Calculated properties

Crystal  Symmetry  Case  Method  Computed VBM–CBM gap [eV]
CO₂  Pbcn, orthorhombic  pressurized to 3 GPa  r2SCAN-L  7.0